Nb2TiO5 [R-3, no. 148]; r2SCAN+U (remark: the magnetic order is undecided); magnetic moment 0.03 μB/atom